Simulation summary

formula & symmetry & case & functional & remark & surface energy per unit area [J/m2] & lab value \\
\hline
Ru2NiCu & R-3m & (11-20) surface, 5.2 Å film & DFT (PBEsol) & - & 2.78 & - \\
ScAuGe & P63mc & (10-10) surface, 14.9 Å film & DFT (PBEsol) & - & 1.65 & - \\
Ga2InP3 (110) & Cmc2_1, #36 & t_film = 11.6 Å & DFT (PBEsol) & - & 0.68 & - \\
Al5PAs3Sb (010) & Imm2, #44 & t_film = 4.1 Å & PBE+D3(BJ) & doubtful: it includes the strain energy of another functional's geometry & 0.78 & - \\
PbTh (11-20) & R-3m, #166 & t_film = 7.0 Å & DFT (PBEsol) & - & 1.07 & - \\
AlInCu2O4 (010) & C2/m, #12 & t_film = 7.7 Å & RPBE & doubtful: it includes the strain energy of another functional's geometry & 0.59 & - \\
Ta2AsP & Imm2 & (100) surface, 10.1 Å film & DFT (PBEsol) & - & 2.70 & - \\
GeSiCSn (11-20) & P3m1, #156 & t_film = 7.4 Å & r2SCAN meta-GGA & doubtful: it includes the strain energy of another functional's geometry & 0.95 & - \\
L12 AgAu3 (111) & Pm-3m, #221 & t_film = 7.0 Å & DFT (PBEsol) & - & 1.05 & - \\
IrNiGe2 & Pmn21 & (100) surface, 5.4 Å film & DFT (PBE) & - & 1.52 & - \\
tetragonal YOF (100) & P4/nmm, #129 & t_film = 9.5 Å & DFT (PBEsol) & - & 1.10 & - \\
MgAgAs-type NiLuSb (110) & - & t_film = 4.4 Å & DFT (PBE) & doubtful: it includes the strain energy of another functional's geometry & 1.23 & - \\
chalcopyrite-type SnZnP2 (110) & - & t_film = 7.9 Å & PBEsol+D3 & doubtful: it includes the strain energy of another functional's geometry & 1.01 & - \\
dhcp Ag (0001) & - & t_film = 4.7 Å & DFT (PBEsol) & - & 1.01 & Ag (Fm-3m): mean surface energy = 1.13 J/m² (solid-vapor interface) \\
fluorite-type CuAl2 (110) & - & t_film = 6.1 Å & PBE+D3 & doubtful: it includes the strain energy of another functional's geometry & 1.57 & - \\
Al5In2 (11-20) & R-3m, #166 & t_film = 7.7 Å & DFT (PBE) & - & 0.48 & - \\